compound; symmetry; method; result
Ti3NbIn2; P4/mmm; r2SCAN meta-GGA; electronic DOS at the Fermi energy 0.55 per eV per atom
Li2Ag2HgF6; C2/m; r2SCAN meta-GGA; electronic band gap at the r2SCAN level without SOC 1.16 eV